DFT results

[HSE06] (100)-oriented ScTa2Ru surface [Immm], film thickness 9.5 Å (remark: doubtful: it includes the strain energy of another functional's geometry): surface energy per unit area = 2.66 J m⁻²
[LDA] CsScHgF6 [P312], neutral Cs interstitial, 27-atom simulation cell: calculated energy gap between occupied and unoccupied states = 0.000 eV
[PBEsol] In3AlGa2N5As [Cm]: DOS near E_F (about ±0.4 eV) = 0.085 states/eV per atom, In3Ga3N5As–In3Al3N5As mixing energy (Cm endmembers as reference) = -4.722 meV atom⁻¹
[PBEsol+DMFT] (001)-oriented clinopyroxene CaFeGe2O6 surface, film thickness 7.8 Å: largest persistent d-electron local moment in the paramagnet = 3.877 μ_B, largest instantaneous d-electron local moment = 3.894 μ_B
[HSE06] (110)-oriented Zr6C3N2 surface [C2/m], film thickness 14.1 Å (remark: doubtful: it includes the strain energy of another functional's geometry): surface energy per unit area = 2.61 J m⁻²
[r2SCAN] ScPdSi [Pnma], Ge incorporated on the Si sublattice, 1 out of 8: lattice constant a = 6.580 Å, lattice constant b = 4.064 Å, c-axis lattice parameter = 7.453 Å, mean distance between the dopant and its 9 nearest neighbours = 2.730 Å, lattice volume change on a per-atom basis = 0.578 %
[PBEsol+DMFT] (100)-oriented Co6Pd surface [I4/mmm], film thickness 5.1 Å: calculated VBM–CBM gap = 0.00 eV
[PBEsol] Ruddlesden–Popper Ba3Sn2O7, Nb incorporated on the Sn sublattice, 1 out of 4: energy of substitution = -2.75 eV